{"formula": "reaction CpNi(NO)(g) + CH₃OH(g) → Ni(CH₃O)(NO)(g) + C5H6(g)", "xc": "ωB97X-D3(BJ)", "separation between the H and O atoms of the second reactant's reacting bond [Å]": 0.96, "BO_Mayer(H–O) of the reacting bond in reactant 2": 0.98}
{"formula": "an intermediate of the gas-phase protolysis Rh(hfac)(CO)2 + N2H4 → Rh(NH2NH)(CO)2 + Hhfac", "case": "singlet, whose only reacting bonds are the old H-N and the new Rh-N; Hhfac: hexafluoroacetylacetone (enol), hfac: hexafluoroacetylacetonate", "xc": "ωB97X-D3(BJ)", "distance between the H and O atoms that become bonded in the reaction [Å]": 1.58, "H-O MBO (bond formed on reaction)": 0.20}
{"formula": "transition state of the gas-phase protolysis Cu(dmap)2 + (CH3)2NNH2 → Cu(CH3N(CH3)NH)(dmap) + Hdmap", "case": "doublet path; Hdmap: 1-dimethylamino-2-propanol, dmap: 1-dimethylamino-2-propoxide", "xc": "ωB97X-D3(BJ)", "distance between the H and O atoms of the bond being made [Å]": 1.30, "Mayer bond order of the forming H-O bond": 0.44}
{"formula": "the transition state of the gas-phase reaction MoCp2 + Si(OH)(CH3)(OSiH3)2 → MoH(OSi(CH3)(OSiH3)2)Cp2", "case": "triplet path; second reactant: a molecular model of a silanol beside a methyl; surface modeled: a low-k organosilicate", "xc": "ωB97X-D3(BJ)", "d(H–O) of the breaking bond [Å]": 1.62, "bond order (Mayer) of the H–O bond undergoing cleavage": 0.11, "distance between the Mo and H atoms of the bond being made [Å]": 1.69, "Mayer bond order of the forming Mo-H bond": 0.69, "distance between the Mo and O atoms of the bond being made [Å]": 2.80, "Mayer bond order of the forming Mo-O bond": 0.20}
{"formula": "reactant complex of the gas-phase protolysis Cu(acac)2 + H2O2 → Cu(acac)(OOH) + Hacac", "case": "doublet; Hacac: acetylacetone (enol), acac: acetylacetonate", "xc": "ωB97X-D3(BJ)", "distance between the H and O atoms that become bonded in the reaction [Å]": 1.94, "H-O MBO (bond formed on reaction)": 0.04}